DFT results

[DFT (PBEsol)] CrRh6Sn (P4/mmm, No. 123), neutral carbon interstitial, 32 atoms per supercell: density of states within about 0.4 eV of the Fermi energy = 0.781 states/eV per atom, DOS spin polarization near EF = 18.14 %, maximum local spin moment = 1.137 μ_B
[DFT-LDA] Mo3VSe3Te5 (P3m1, No. 156), neutral vanadium-on-molybdenum antisite defect (site 2 of 3), 36 atoms per supercell: density of states within about 0.4 eV of the Fermi energy = 0.396 states/eV per atom, DOS spin polarization near EF = -7.78 %, total spin magnetic moment of the cell = 2.629 μ_B, maximum local spin moment = 1.140 μ_B
[r²SCAN+D3(BJ)-ATM] TaW2S6 (Cm, No. 8), neutral vacancy on the sulfur sublattice (site 4 of 6), 27 atoms per supercell: density of states within about 0.4 eV of the Fermi energy = 0.340 states/eV per atom
[r2SCAN meta-GGA] Y5Au2Sb (I4/mcm), neutral Y interstitial, 32-atom cell: density of states within about 0.4 eV of the Fermi energy = 0.738 states/eV per atom
[r2SCAN meta-GGA] Ca3Pt8In (R3m): density of states within about 0.4 eV of the Fermi energy = 0.441 states/eV per atom
[DFT (PBEsol)] ZrPt6Zn5 (C2/m, No. 12), neutral vacancy on the zinc sublattice (site 3 of 3), 36 atoms per supercell (remark: doubtful): density of states within about 0.4 eV of the Fermi energy = 0.270 states/eV per atom
[SCAN+rVV10] GeSi5C6 (Cm), Al substituting for Si (site 4 of 5), 10% Al: density of states within about 0.4 eV of the Fermi energy = 0.043 states/eV per atom
[HSEsol] Ba5Bi2P (P-1, No. 2), selenium incorporated on the phosphorus sublattice, 1/4 substitution: density of states within about 0.4 eV of the Fermi energy = 0.533 states/eV per atom